r2SCAN+SOC predicts that the (110) surface of LaRhP in I41md (5.8 Å film) has a surface energy σ of 1.2 J/m².
DFT-HSE06 gives a (100)-cut slab of CaFe2SiP (ca. 8 Å thick, outermost calcium exchanged for barium) a DOS near EF (about ±0.2 eV) of 0.174 states/eV per atom, a spin polarisation in the vicinity of the Fermi level of 49.23 % and a maximum local spin moment of 2.773 μB.
DFT-PBEsol predicts that rhombohedral Cd3Hg2STe4 in R3m, No. 160 has a mean atomic volume of 32 Å3/atom.
r2SCAN+D3(BJ)-ATM+SOC gives Mo4S5Se2Te in Pm a formation energy from the elements of -0.9 eV/atom.
r2SCAN+D4 predicts that hexagonal BaMg6Ag3Au in P-6m2, No. 187 (remark: doubtful: it includes the strain energy of another functional's geometry) has an energy relative to the composition-weighted average of BaMg6Ag4 and BaMg6Au4 in their P-6m2 forms of -15.31 meV/atom.
DFT-HSE06 gives Ga5SnP2As2Sb2 in Cm (middle pair) a theoretical largest gap near EF of 0.374 eV and a theoretical HOMO-LUMO gap of 0.000 eV.
DFT-HSE06 predicts that the neutral V_Ge defect (site 2 of 2) in trigonal Y2Ge in P31m, No. 157 (Y-rich limit, 27-atom supercell) (remark: doubtful: it includes the strain energy of another functional's geometry) has a formation energy of 1.0 eV.
PBEsol+DMFT predicts that tetragonal CaRh2P2 in I4/mmm, No. 139 has a long-time d-shell moment in the paramagnet (maximum over sites) of 0.074 μB and a maximum equal-time d-shell moment of 1.165 μB.
DFT-PBEsol predicts that a (100)-cut slab of SrMnSi (thickness ≈ 10 Å, indices referred to the ordered cell, Ca substituted for the outermost Sr) has a work function of 3.4 eV.
DFT-r2SCAN gives a neutral Sc vacancy (site 2 of 4) in Sc5In3N8 in P2/m (32-atom cell) a mean outward displacement of first-shell atoms from the defect site of 0.160 Å and a largest displacement of a host atom of 0.161 Å.
vdW-DF gives Cu substituting for Mn (site 1 of 2) in YScMn2CSi2 in Cm (1 in 8) a DOS near EF (about ±0.4 eV) of 0.626 states/eV per atom, a spin polarisation in the vicinity of the Fermi level of -3.63 %, a total spin magnetic moment of the cell of 6.532 μB and a maximum local spin moment of 1.415 μB.
r2SCAN+SOC predicts that orthorhombic YMoN3(100) in Ama2, No. 40 (7.4 Å slab) has a theoretical band-gap energy of 2.1 eV.
r2SCAN+D3(BJ) gives a 2D form of rhombohedral ZrSHCl in R3m, No. 160 (1-layer) a formation energy from the elements of -1.5 eV/atom.
BEEF-vdW gives rhombohedral AgInSn(11-20) in R3m, No. 160 (8.4 Å slab) a theoretical band-gap energy of 0.0 eV.
AM05 predicts that the neutral V_La defect in hexagonal La2CuZnSi2 in P-6m2, No. 187 (supercell size: 24 atoms) has a DOS near EF (about ±0.4 eV) of 0.568 states/eV per atom.
DFT-r2SCAN predicts that the (11-20) surface of Ga5P2Sb3 in R3m (6.2 Å film) has an EA of 4.7 eV.